First-principles data

## BaSbSe2F [P-1, no. 2]
r²SCAN+rVV10 results
computed band gap: 1.42 eV

## neptunium iridium silicide NpIr2Si2 [I4/mmm, no. 139]
r2SCAN results
computed band gap: 0.00 eV